Simulation summary

| crystal | space group | theory | remark | surface energy σ [J/m2] |
|---|---|---|---|---|
| orthorhombic Ca2Sb2O7(013) | Imma | r2SCAN meta-GGA | may be polar | 1.73 |
| triclinic LiCu7Ga8O16(010) | P1 | r2SCAN meta-GGA | may be polar | 1.02 |
| rhombohedral PtCu6(10-14) | R-3m | r2SCAN meta-GGA | - | 1.73 |
| rhombohedral Mg3MoO6(11-20) | R-3 | r2SCAN+rVV10 | - | 1.22 |